DFT (r2SCAN) run on Ta-W-Mo compound Ta3W2Mo4 (P-3m1), neutral point defect V_{W}, 36-atom cell finished: density of states within about 0.4 eV of the Fermi level = 0.620 states/eV per atom
DFT (LDA) run on Mg-Zr-Ti compound Mg2Zr2Ti (I4/mmm), neutral point defect Zr_{i}, 65-atom cell finished: density of states within about 0.4 eV of the Fermi level = 0.841 states/eV per atom
HSE12 run on L12 NbRu3 (Pm-3m), Sc substituting for Ru, 1 in 24 finished: density of states within about 0.4 eV of the Fermi level = 0.760 states/eV per atom
DFT-PBEsol run on Ir2Ba2S3O (Pm) finished: density of states within about 0.4 eV of the Fermi level = 0.414 states/eV per atom, highest zone-centre vibration of the computed cell = 514.6 cm⁻¹
r2SCAN+D3(BJ) run on strontium calcium indium germanide (SrCa2In2Ge) (Cmcm), neutral point defect V_{In}, 36-atom cell finished: density of states within about 0.4 eV of the Fermi level = 0.448 states/eV per atom
hybrid DFT (HSE06) run on hafnium antimonide (HfSb2) (I4/mcm), point defect Ta_{Hf}, 1 in 8 finished: density of states within about 0.4 eV of the Fermi level = 0.287 states/eV per atom
DFT (r2SCAN) run on Hf-Pd-Ag compound HfPd6Ag (P4/mmm), point defect Au_{Ag}, 1 in 4 finished: density of states within about 0.4 eV of the Fermi level = 0.735 states/eV per atom
TASK run on WHf2Si3C6 (P3m1), neutral point defect C_{Si} (site 1 of 3), 36-atom cell finished: density of states within about 0.4 eV of the Fermi level = 0.156 states/eV per atom